DFT results

Li$_3$AlCu$_{12}$ (space group Im-3m, No. 229) by SevenNet-l3i5 (machine-learned potential) → shear modulus (VRH average) 33.20 GPa, isotropic Young's modulus in the Voigt–Reuss–Hill (VRH) scheme 90.10 GPa, largest normal-mode wavenumber at the simulation cell's Brillouin-zone center 445.5 cm-1, ΔH$_{mix}$ relative to LiCu$_3$ (Pm-3m) and AlCu$_3$ (Pm-3m) -1.146 meV/atom, isotropic Poisson ratio (VRH) 0.357, polycrystalline longitudinal sound velocity 4.634 km s⁻¹
PtCu6 (space group R-3) by MS0 (remark: doubtful: it includes the strain energy of another functional's geometry) → formation energy -0.1 eV atom⁻¹
CoCu$_2$Al$_4$(001) slab (space group C2/m, No. 12), t$_{film}$ = 8.0 Å by hybrid DFT (HSE06) → density of electronic states g(E) within roughly 0.2 eV on either side of the Fermi level 0.316 states/eV per atom
Ag2CO3 (space group P21/m), Te substituting for Ag, 1 in 12 by DFT (PBEsol) (remark: doubtful: a label or description may not fit the structure that was computed) → average of the 3 shortest interatomic distances from the doping site 2.383 Å
BaBi3 (space group Pm-3m) by vdW-DF3-opt2 (remark: doubtful) → mean carrier speed at the Fermi energy 7.149 10⁵ m/s
Hg4ZnSeTe4 (space group I-4), Ga substituting for Hg, 1 in 12 by DFT (r2SCAN) → unit cell dimension a 10.11 Å, unit cell dimension c 6.396 Å, average of the 4 shortest interatomic distances from the doping site 2.638 Å, per-atom volume change ΔV/V$_0$ -0.181 %
In$_5$AlAs$_2$P$_2$Sb$_2$ (space group Pm, No. 6) by PET-OMAD-S (machine-learned potential) → polycrystalline longitudinal sound velocity 4.061 km s⁻¹, transverse wave speed c$_T$ in a polycrystalline solid 2.169 km s⁻¹, θ$_D$ from elastic constants 236.6 K
Mg$_2$VO$_3$ (space group Immm, No. 71), neutral magnesium monovacancy ($\mathrm{v_{Mg}}$), 48-atom host supercell by DFT (r2SCAN) (remark: doubtful: the moment doesn't fit the electron count, so bands are partly filled on this k-mesh) → total spin magnetic moment of the cell 0.533 μ_B, maximum atom-resolved spin moment 2.280 μ_B